First-principles data

loss of one Cl atom from adsorbed Al(CH3)BrCl to the surface, forming Al(CH3)Br* and Cl*, on Al-terminated Al3Ta(110) by RPBE//rev-vdW-DF2 (remark: no saddle was found on the path; the top lies below the separated reactants or products) -> activation energy along the proposed path, from the adsorbed reactant 0.34 eV, energy of the highest point on the proposed path relative to the gas-phase reactant -0.83 eV